Simulation summary

(010) monoclinic ordered Ta₀.₅Nb₀.₅P₂ surface [Cm, monoclinic], film thickness 8.1 Å / PBE / workfunction: 4.30 eV
2H-WTe₂ [P6₃/mmc, hexagonal], freestanding sheet, 1 monolayer / HSE06@PBE / E_vac − E_VBM: 4.76 eV
tetragonal BaO2 [I4/mmm], Sr substituting for Ba, 1 in 8 / SevenNet-0 (machine-learned potential) / substitution energy: 0.16 eV
shcherbinaite (V₂O₅), (010) surface plane, film thickness 5.8 Å / r2SCAN / average distance from each atom to its closest neighbor: 1.701 Å / extent of the slab's atomic coordinates along the surface normal: 4.394 Å / minimum distance between any two atoms: 1.599 Å